DFT results

formula, symmetry, method, G [GPa], Young modulus [GPa]
Pa2ZnC2, No. 139, r²SCAN, 87, 220
Th2TaOs5O2, No. 139, r²SCAN, 40, 113
Ti5Os7Sb3, No. 160, r²SCAN, 108, 281
Li4Y3BiF16, P-4, r²SCAN, 32, 85
Ga8As7N, No. 216, r²SCAN, 47, 117
Bi2Sb2TeSe5, P-1, r2SCAN+rVV10, 16, 39
Zr2Nb2Mn3, P6/mmm, r²SCAN, 77, 190
cubic perovskite AgNbO3, -, r²SCAN, 92, 242
CsLaSn4S10, No. 2, r2SCAN+rVV10, 17, 44
Y3MnFe2C6, No. 38, r²SCAN, 99, 244
CuMn2O3, No. 8, r2SCAN+U, 32, 87
MnAu, No. 123, r²SCAN, 38, 104